Calculated properties

Q: What does AMSET without the carriers' screening of phonons (r2SCAN's bands fitted to HSE06's, with spin-orbit coupling) give for CsScSe2 (R-3m) (temperature: 300, bands: hse06, carriers: electrons, doping: 19)?
A: The n-type Seebeck coefficient S (10¹⁹ cm⁻³, 300 K, AMSET) is -308 μV/K, the AMSET power factor at 300 K and optimal electron doping is 6.1 μW/(cm K²), the maximum n-type power factor along the best axis at 300 K (AMSET) is 6.7 μW/(cm K²), the thermoelectric power factor (PF) anisotropy ratio, best/worst axis, with electron doping optimised for the best axis (AMSET, T = 300 K) is 1.4 and the ZT at optimal n-type doping (T = 300 K, assumed κ_L) is 0.15.

Q: What does AMSET without the carriers' screening of phonons (r2SCAN's bands fitted to HSE06's, with spin-orbit coupling) give for ScInSe2 (R-3m) (temperature: 300, bands: hse06, carriers: electrons, doping: 19)?
A: The n-type Seebeck coefficient S (10¹⁹ cm⁻³, 300 K, AMSET) is -315 μV/K, the AMSET power factor at 300 K and optimal electron doping is 8.6 μW/(cm K²), the maximum n-type power factor along the best axis at 300 K (AMSET) is 12.1 μW/(cm K²), the thermoelectric power factor (PF) anisotropy ratio, best/worst axis, with electron doping optimised for the best axis (AMSET, T = 300 K) is 4.5 and the ZT at optimal n-type doping (T = 300 K, assumed κ_L) is 0.19.

Q: What does AMSET without the carriers' screening of phonons (r2SCAN's bands fitted to HSE06's, with spin-orbit coupling) give for KGeSb (P63mc) (temperature: 300, bands: hse06, carriers: electrons, doping: 19)?
A: The n-type Seebeck coefficient S (10¹⁹ cm⁻³, 300 K, AMSET) is -273 μV/K, the AMSET power factor at 300 K and optimal electron doping is 35.1 μW/(cm K²), the maximum n-type power factor along the best axis at 300 K (AMSET) is 43.7 μW/(cm K²), the thermoelectric power factor (PF) anisotropy ratio, best/worst axis, with electron doping optimised for the best axis (AMSET, T = 300 K) is 2.4 and the ZT at optimal n-type doping (T = 300 K, assumed κ_L) is 0.66.

Task: estimate the AMSET without the carriers' screening of phonons (r2SCAN's bands fitted to HSE06's, with spin-orbit coupling) result for Ca3Cu2Zn2P4 (P-3m1) (temperature: 300, bands: hse06, carriers: electrons, doping: 19).
Answer: n-type Seebeck coefficient S (10¹⁹ cm⁻³, 300 K, AMSET) -322 μV/K

Q: What does AMSET without the carriers' screening of phonons (r2SCAN's bands fitted to HSE06's, with spin-orbit coupling) give for omeiite (OsAs2) (Pnnm) (temperature: 300, bands: hse06, carriers: electrons, doping: 19)?
A: The n-type Seebeck coefficient S (10¹⁹ cm⁻³, 300 K, AMSET) is -307 μV/K, the AMSET power factor at 300 K and optimal electron doping is 16.4 μW/(cm K²), the maximum n-type power factor along the best axis at 300 K (AMSET) is 20.7 μW/(cm K²), the thermoelectric power factor (PF) anisotropy ratio, best/worst axis, with electron doping optimised for the best axis (AMSET, T = 300 K) is 1.8 and the ZT at optimal n-type doping (T = 300 K, assumed κ_L) is 0.35.

Task: estimate the AMSET without the carriers' screening of phonons (r2SCAN's bands fitted to HSE06's, with spin-orbit coupling) result for TlSe-type TlInS2 (temperature: 300, bands: hse06, carriers: electrons, doping: 19).
Answer: n-type Seebeck coefficient S (10¹⁹ cm⁻³, 300 K, AMSET) -198 μV/K, AMSET power factor at 300 K and optimal electron doping 1.8 μW/(cm K²), maximum n-type power factor along the best axis at 300 K (AMSET) 3.5 μW/(cm K²), thermoelectric power factor (PF) anisotropy ratio, best/worst axis, with electron doping optimised for the best axis (AMSET, T = 300 K) 3.6 and ZT at optimal n-type doping (T = 300 K, assumed κ_L) 0.05

Q: What does AMSET without the carriers' screening of phonons (r2SCAN's bands fitted to HSE06's, with spin-orbit coupling) give for LaCo4Sn3Sb9 (P1)?
A: The n-type Seebeck coefficient S (10¹⁹ cm⁻³, 300 K, AMSET) is -332 μV/K, the polar optical phonon scattering rate of electrons in the pure crystal at 300 K is 19.0 per ps, the POP share of the total electron scattering rate at 300 K (pure crystal) is 92 % and the σ (AMSET, n_e = 10¹⁹ cm⁻³, T = 300 K) is 274 S/cm.